Within HSE, Sr on the Ge site (Sr_Ge) in Ge₄SeS₃ [P1̄] (an ordered alloy, on the 2i site with 3 S neighbours at a mean 2.44 Å) is found to have a nearest-neighbor Sr-S distance (charge state 0) of 2.89 Å and a displacement of Sr from the lattice site in charge state 0 of 0.46 Å.